Computed values

La2Cr2Si2N in C2/m by DFT (r2SCAN) => mean Bader charge (La) 1.49 e, mean Bader charge (Cr) 0.61 e, mean Bader charge (Si) -1.24 e, mean Bader charge (N) -1.72 e
Hf3Cu2Ge3 in Cmcm, No. 63 by DFT (r2SCAN) => mean Bader charge (Hf) 1.41 e, mean Bader charge (Cu) -0.51 e, mean Bader charge (Ge) -1.07 e
Sr3Ni2Si3 in Cmcm, No. 63 by DFT (r2SCAN) => mean Bader charge (Sr) 1.29 e, mean Bader charge (Ni) -0.84 e, mean Bader charge (Si) -0.73 e
CaRh2RuO6 in R3, No. 146 by DFT (r2SCAN) => mean Bader charge (Ca) 1.59 e, mean Bader charge (Rh) 1.35 e, mean Bader charge (Ru) 1.84 e, mean Bader charge (O) -1.02 e
C8H8N2O in P-1, No. 2 by r²SCAN+rVV10 => mean Bader charge (C) 0.36 e, mean Bader charge (H) 0.13 e, mean Bader charge (O) -1.26 e, mean Bader charge (N) -1.33 e
C13H16ClNOS in P-1 by r²SCAN+rVV10 => mean Bader charge (C) 0.08 e, mean Bader charge (H) 0.11 e, mean Bader charge (O) -1.19 e, mean Bader charge (N) -1.32 e, mean Bader charge (S) 0.57 e, mean Bader charge (Cl) -0.76 e
NaCePuCl6 in P42nm by r²SCAN+U => mean Bader charge (Na) 0.89 e, mean Bader charge (Ce) 2.03 e, mean Bader charge (Pu) 1.73 e, mean Bader charge (Cl) -0.77 e
LaFe9Ge4 in I4/mcm by DFT (r2SCAN) => mean Bader charge (La) 1.54 e, mean Bader charge (Fe) 0.10 e, mean Bader charge (Ge) -0.60 e
Ti4CAs2N in P-3m1 by DFT (r2SCAN) => mean Bader charge (Ti) 1.59 e, mean Bader charge (C) -2.02 e, mean Bader charge (As) -1.22 e, mean Bader charge (N) -1.89 e
Pd4CuSn in C2/m, No. 12 by DFT (r2SCAN) => mean Bader charge (Pd) -0.27 e, mean Bader charge (Cu) 0.23 e, mean Bader charge (Sn) 0.84 e
Ag2Au4In in I4/mmm by DFT (r2SCAN) => mean Bader charge (Ag) 0.23 e, mean Bader charge (Au) -0.32 e, mean Bader charge (In) 0.83 e
Rb2GaPu3O12 in C2/m, No. 12 by r²SCAN+U => mean Bader charge (Rb) 0.92 e, mean Bader charge (Ga) 2.07 e, mean Bader charge (Pu) 2.75 e, mean Bader charge (O) -1.01 e